| Crystal | Case | Method | Remark | Indium-115 quadrupolar coupling C_Q [MHz] |
|---|---|---|---|---|
| a-InGaZnO4 obtained at a quenching rate of 3 K ps⁻¹ | In atom (bonded to 6 O at 2.09 to 2.32 Å), quenched structure 5, no defects | HSE06 on r2SCAN geometries | such values missed their lab check, which had only other elements; a learned potential made the glass | 153 |